We ran TASK on a missing oxygen atom near the interface of o-Hf0.5Zr0.5O2(100) on a-Al2O3 (distance to interface 2 = 1.0 Å, in a-Al2O3, nearest neighbors 2 × Al, 1 × Zr) (remark: one site in one model; shallow levels aren't counted; a lower structure may be missing) and found that its preferred charge state with EF at the top of the valence band of orthorhombic Hf0.5Zr0.5O2 is 2 e and its stable charge state with the Fermi level at the CBM of orthorhombic Hf0.5Zr0.5O2 is 0.00 e.
We ran r2SCAN meta-GGA on a missing oxygen atom near the interface of o-Hf0.5Zr0.5O2(100) on a-SiO2 (0.6 Å deep in a-SiO2, measured from interface 1) (remark: one site in one model; shallow levels aren't counted; includes a wider rearrangement of the stack) and found that its preferred charge state with EF at the top of the valence band of orthorhombic Hf0.5Zr0.5O2 is 2 e.